DFT results

| Crystal | Space group | Case | Theory | Remark | Result |
|---|---|---|---|---|---|
| gas-phase reaction PMe2(iBu) → PMe2 + iBu | - | - | ωB97M-V//PBE0-D3(BJ) | - | bond dissociation enthalpy at 298 K 304.1 kJ/mol; free energy change ΔG for the reaction at 298 K, 1 bar 247 kJ/mol; free energy change ΔG for the reaction at 500 K, 1 bar 206 kJ/mol; free energy change ΔG for the reaction at 700 K, 1 bar 165 kJ/mol |
| Si (Fd-3m) with Al on 1.56% of the Si sites (7.7×10²⁰ cm⁻³) | - | periodic array of neutral dopants, at the undoped r2SCAN lattice, no spin-orbit coupling | HSE06 on r2SCAN geometries | this method missed its lab check | calculated bandgap shift of the undoped host with the same number of holes and a uniform compensating background -0.007 eV; hole optical effective mass (undoped host, same hole concentration, jellium background) 0.367 mₑ; unscreened plasma frequency ħω_p (undoped host, same hole density, compensating jellium) 1.70 eV |
| uncovered (110) face of molybdenum | - | Al atom (in C2H6Al; bonded to 2 C, and to 3 Mo of the surface) of the adsorbed product of the step AlMe3 → AlMe2* + Me*, adsorbed at an areal density of 0.89/nm² | r2SCAN+rVV10 | the product may have lower forms | shortest Al-C bond distance 1.96 Å; max. Al-C bond distance 2.10 Å; minimum Al–Mo bond distance to the substrate 2.71 Å; maximum Al–Mo bond distance to the substrate 2.77 Å; Δz above the uppermost heavy atom of the adsorbate-free surface 2.1 Å |
| C | Fd-3m | Al on C's site next to O on C's site, in its lowest form at each charge | r2SCAN | - | lowest principal value of the defect elastic dipole, q = +1, Fermi energy at the valence-band maximum (expansion positive) 22.7 eV; intermediate principal component of the defect elastic dipole in charge state +1, Fermi energy at the valence-band maximum, positive for a defect that expands the host 35.0 eV; P_max(q = +1, E_F = E_VBM), largest eigenvalue of the elastic dipole tensor (positive = expansion) 35.0 eV |